Simulation summary

| Crystal | Space group | Functional | Bulk modulus [GPa] | expt. |
|---|---|---|---|---|
| Ir5NaP3 | P4/nmm | r²SCAN | 153 | - |
| Nb3YO6 | P6322 | r²SCAN | 169 | - |
| NiCuO2 | C2/m | r²SCAN | 182 | - |
| Ga12BaO19 | P63mc | r²SCAN | 186 | - |
| VCsO3 | Pbcm | r2SCAN+rVV10 | 30 | bulk modulus 62.9 GPa (single crystal, linear P-V fit, diamond-anvil single-crystal XRD) |
| Nb5Ge4 | P63/mcm | r²SCAN | 182 | - |
| Ga2SbP | I-42d | r2SCAN+rVV10 | 71 | - |
| ZnIr2B2 | I4/mmm | r²SCAN | 247 | - |
| Ag24Pd11Te | Cm | r²SCAN | 120 | - |
| GaMo15W16 | Immm | r²SCAN | 291 | - |
| Ta2Te3O14 | P21/c | r²SCAN | 120 | - |
| HgAg | Pmma | PBEsol | 95 | - |
| BeV2Ta3Si3 | P63/mcm | LDA | 228 | - |
| CrGeO5 | P4/n | r2SCAN+rVV10 | 50 | - |
| CoNi2Zn | P4/mmm | r²SCAN | 185 | - |
| Co3CaAs8O16 | P-4b2 | r2SCAN+U | 60 | - |